Compound, Space group, System, Method, Remark, Result
NiMn2Cr(110) surface, P4/mmm, 6.1 Å thick film, PBEsol+DMFT, -, maximum PM-phase persistent d-shell moment 3.276 μB; largest instantaneous d-electron local moment 3.503 μB
ZrNiAl-type AlPdGd(10-10) surface, -, 6.2 Å thick film, HSE06, -, spin polarization near the Fermi level 3.12 %; largest single-site spin moment (m_max) 7.137 μB
AlNiScN(100) surface, P4/nmm, 9.9 Å thick film, r2SCAN, -, surface formation energy 1.67 J m⁻²
PdZr2S4, I41/amd, "neutral Zr(Pd) center, 28 atoms per supercell", MS0, "doubtful: the moment doesn't fit the electron count, so bands are partly filled on this k-mesh", calculated occupied-unoccupied gap 0.000 eV
TiFr4Se4, I-42m, "neutral V(Fr) center, 36 atoms per supercell", r2SCAN, -, average outward breathing displacement of the defect's nearest neighbours 0.011 angstrom; maximum atomic displacement in the host lattice 0.380 angstrom
Ga4Al2N5P, Cm, "neutral Ga-on-Al antisite (next to 4 N), 36-atom cell, from the pure elements", PBEsol, -, formation energy 1.57 eV
CuTa5(110) surface, C2/m, 6.4 Å thick film, r²SCAN+SOC, -, density of electronic states g(E) within roughly 0.2 eV on either side of the Fermi level 0.962 states/eV per atom
CsNa2TaSe2S2, Fmm2, -, PBEsol, -, electron effective mass 1.00 mₑ